crystal  case  functional  remark  Ti 2p3/2 core-level shift with respect to the substrate line [eV]
bare TiN(100) surface  surface Ti atom (bonded to 5 N, and to Cl of the adsorbate; 0.1 Å above the adsorbate-free surface's top heavy atom; one of 2 alike) beside the adsorbed product of the step HfCl3* → HfCl2* + Cl* (earlier: HfCl4 dissociates at its bond to Cl), adsorbed at an areal density of 0.86/nm²  RPBE ΔSCF on r2SCAN+rVV10 geometries  its lab check passed, but had no case like this; the product may have lower forms  0.49
bare (001) surface of C54-TiSi$_{2}$  surface Ti atom (bonded to 8 Si, and to Cl of the adsorbate; level with the adsorbate-free surface's top heavy atom; one of 2 alike) beside reacted TaCl5 (split into Cl4Ta (on Si and Ti) and Cl (on Ti)), adsorbed at an areal density of 0.64/nm²  PBEsol ΔSCF on r2SCAN+rVV10 geometries  its lab check passed, but had no case like this; the thin slab distorts; the surface is metastable, as it has a lower form; other products may be lower  0.55